Computed values

Within HSE06, double perovskite TaGaCa2O6 (remark: without LO-TO splitting) is found to have a highest phonon wavenumber at q = 0 (without LO–TO splitting) of 838 cm⁻¹.
Within r2SCAN, monoclinic TaThNdSiO8 in #5 (remark: without LO-TO splitting) is found to have a highest phonon wavenumber at q = 0 (without LO–TO splitting) of 863 cm⁻¹.
triclinic PbNd6O20P4 in #2 was studied in HSE06 (remark: without LO-TO splitting), where its highest phonon wavenumber at q = 0 (without LO–TO splitting) equals 1122 cm⁻¹.
Within HSE06, orthorhombic MgHo2GeO6 in #26 (remark: without LO-TO splitting) is found to have a highest phonon wavenumber at q = 0 (without LO–TO splitting) of 769 cm⁻¹.
Within r2SCAN, Hf2ZrO6 in P21/c (remark: without LO-TO splitting) is found to have a highest phonon wavenumber at q = 0 (without LO–TO splitting) of 763 cm⁻¹.
ScGa3O6 in Pna21 was studied in PBE0 (remark: without LO-TO splitting), where its highest phonon wavenumber at q = 0 (without LO–TO splitting) equals 775 cm⁻¹.